Compound & Symmetry & System & Method & DOS within ~0.2 eV of E$_{F}$ [states/eV per atom] & Degree of spin polarisation around E$_{F}$ [%] & Largest local magnetic moment (spin contribution) [Bohr magnetons] \\
\hline
V$_{2}$NbTaO$_{6}$ & R3, #146 & spins ferromagnetic & r²SCAN & 0.231 & -96.02 & 2.269 \\